ωB97M-V//ωB97X-D3(BJ) predicts that gaseous LaI3 (name: lanthanum triiodide) has a La 5d component of the MO hosting the attached electron after geometry relaxation of the anion of 62 %, a La 6s component of the MO hosting the attached electron after geometry relaxation of the anion of 33 %, a portion of the geometry-optimised anion's extra-electron orbital falling outside the shells occupied in the free atoms of 6 % and an rms radius of the anion orbital holding the extra electron after geometry relaxation of 2.2 angstrom.